Calculated properties

MgPt7Ge2Bi2 (Fmmm) | HSE06 | density of states within about 0.4 eV of the Fermi level 0.406 states/eV per atom
Nb6CP2 (C2/m) | HISS | density of states within about 0.4 eV of the Fermi level 0.336 states/eV per atom
ordered Ba0.5Sr0.5Ge (Pmc2_1) | PBEsol | density of states within about 0.4 eV of the Fermi level 0.451 states/eV per atom
MgAgZn (P-6m2), Li substituting for Zn, 1 in 12 | BEEF-vdW | density of states within about 0.4 eV of the Fermi level 0.280 states/eV per atom
Ba3Rh7B2 (C2/m), neutral Ba vacancy (20-fold site), 36-atom cell | HISS | density of states within about 0.4 eV of the Fermi level 0.445 states/eV per atom
hafnium silicide (Hf5Si3) (P6_3/mcm), Ni substitutional on Si (NiSi), 1 in every 12 substituted | r2SCAN-L | density of states within about 0.4 eV of the Fermi level 0.564 states/eV per atom
TbAg2Si2 (I4/mmm), neutral Tb vacancy, 25-atom cell | PBEsol | density of states within about 0.4 eV of the Fermi level 1.286 states/eV per atom | spin polarisation near the Fermi level -78.69 % | net spin moment of the cell 23.53 μB | largest spin moment on one atom 5.862 μB
Ba-Ni-Au compound BaNi4Au8 (I4/mmm) | BEEF-vdW | density of states within about 0.4 eV of the Fermi level 0.783 states/eV per atom